Simulation summary

Ca5AuZn4 [P4/mmm, No. 123] was studied in MVS, where its density of states within about 0.4 eV of the Fermi energy equals 0.595 states/eV per atom.
Within OFR2, MnAu12Ag3 [P4/mmm] is found to have a spin polarization near the Fermi level of -8.72 % and a maximum local spin moment of 4.198 μ_B.
Within DFT-r2SCAN, CoPtGe4 [R-3m] is found to have a length of lattice vector a of 4.059 angstrom and a c-axis length of 20.62 angstrom.
In experiments on GaS (P63/mmc), the formation enthalpy is -194.1 kJ/mol (298 K). GaS [Pnnm] was studied in PET-MAD-S 1.6 (machine-learned potential), where its formation enthalpy equals -0.73 eV per atom.
CaHgO2 [P6_3/mmc, No. 194] was studied in MACE-MPA-0 (machine-learned potential), where its formation enthalpy equals -1.88 eV per atom.
Within DFT-HSE06, Na2AgAsS4 [Pmn2_1, No. 31] (remark: doubtful: it includes the strain energy of another functional's geometry) is found to have a ΔE_mix vs. Pmn21 Ag3AsS4 and Pmn21 Na3AsS4 of 7.250 meV/atom.
a (001)-oriented NaFeGe2O6 pyroxene surface (5.3 Å thick film) was studied in DFT-r2SCAN (remark: not the ground state), where its average nearest-neighbour interatomic distance equals 1.788 angstrom, its distance between the top and bottom atomic planes of the slab equals 5.251 angstrom and its shortest interatomic contact equals 1.665 angstrom.
a (010)-oriented SnBiSe3 surface [P2_1/m, No. 11] (4.0 Å thick film) was studied in DFT-PBEsol, where its ionization potential (IP) equals 4.65 eV.
S at the O position in PNO [Cc, No. 9] (site fraction 1/12) was studied in SevenNet-l3i5 (machine-learned potential), where its substitution energy E_sub equals 3.50 eV.
Within DFT (LDA), a 2D slab of CoPtSe4 is found to have a density of states within about 0.4 eV of the Fermi energy of 0.821 states/eV per atom.
A neutral vacancy on the P sublattice (next to 4 Ga) in In2Ga3P3S3 [Pm, No. 6] (33-site supercell) was studied in DFT-r2SCAN (remark: doubtful), where its total spin moment per cell equals 0.333 μ_B and its maximum local spin moment equals 0.084 μ_B.
Within DFT-r2SCAN, Cs2SiH6 [Fm-3m, No. 225] is found to have an average volume per atom of 17.2 Å³/atom.